First-principles data

formula	space group	case	functional	remark	ΔE$_{f}$ [eV]
La4InSnGe4	P4/m	neutral La vacancy, 30-atom cell, from the pure elements	PBE+D3(BJ)	doubtful: it includes the strain energy of another functional's geometry	3.83
Ga$_{2}$SeTe	P3m1	neutral missing Se atom (site 3 of 4), 48-atom cell, from the pure elements	PET-MAD-S 1.6+D3(BJ) (machine-learned potential)	-	3.61
zinc-blende SiGe	F-43m	neutral H interstitial, 32-atom cell, Si-rich	GGA-PBE	doubtful: it includes the strain energy of another functional's geometry	1.43
Ge$_{2}$SbScTe$_{5}$	P3m1	neutral missing Ge atom (site 2 of 2), 36-atom cell, from the pure elements	MACE-MPA-0 (machine-learned potential)	doubtful: it includes the strain energy of another functional's geometry	-0.19